Computed values

Within DFT-HSE06, an N dangling bond (backed by two Si) near the interface of Si3N4 on the polar faces of Al0.25Ga0.75N (2.7 Å into the amorphous Si3N4 from interface 1, the metal face, (0001), of Al0.25Ga0.75N against Si3N4, total charge +1, reaction: among the atoms of N-H + H on an anion, a step that breaks Al-H, N-H and N-H and forms H-H and N-H) (remark: one path at one site in one model; a more direct path may be much lower; not checked against measurements) is found to have an activation barrier in the forward direction of 2.40 eV and a barrier height for the reverse reaction of 2.28 eV.

an O dangling bond with three Hf back bonds close to the interface of amorphous HfO2 on monolayer MoS2 (1.4 Å into the amorphous HfO2 from interface 2, total charge 0, reaction: O-H → bare O + H on a nearby anion) was studied in r2SCAN+rVV10 (remark: one path at one site in one model; not checked against measurements), where its activation barrier in the forward direction equals 0.36 eV, its barrier height for the reverse reaction equals 0.39 eV and its reaction energy equals -0.03 eV.

a near-interface As dangling bond back-bonded to one Al, one Ga and one In in Al2O3/As-terminated In0.5Ga0.5As(001) (1.0 Å into the In0.5Ga0.5As from interface 2, the lower As-terminated (001) face of In0.5Ga0.5As against Al2O3, total charge 0, reaction: As• + H2S → As-SH + H) was studied in LC-ωPBE (remark: one path at one site in one model; the released atom ends up bonded, not free; an end point may not be fully relaxed; more than one step, with one saddle converged; the path dips below its start; HSE06 and r2SCAN have different tops; no saddle lies above both ends; not checked against measurements), where its activation barrier in the forward direction equals 0.00 eV.

Within DFT-HSE06, an O vacancy near the interface of SiO2 on relaxed Si0.25Ge0.75(001) (0.1 Å into the Si0.25Ge0.75 from interface 1, total charge +1, reaction: Si-H-Si → Si-Si + H on a nearby anion) (remark: one path at one site in one model; not checked against measurements) is found to have an activation barrier in the forward direction of 1.92 eV.